When a S dopant on a Te site in stannite Cu2CdSnTe4 (6.25% S substitution) is calculated with r2SCAN, the lattice parameter along the a axis is 6.220 Å, the unit cell dimension c is 12.26 Å, the average distance from the dopant site to its 4 nearest neighbors is 2.442 Å and the change in average atomic volume is -2.048 %.
We ran PBEsol on Fe3Co2Pt3Ni4 (Pm) and found that its lattice parameter along the a axis is 5.163 Å, its unit cell dimension b is 3.600 Å and its unit cell dimension c is 8.137 Å.